* monomeric trimethylaluminum on bare TiC(100), non-dissociative adsorption, θ = 0.82 nm⁻²: rev-vdW-DF2 shortest bond from adsorbate Al to surface C 2.08 Å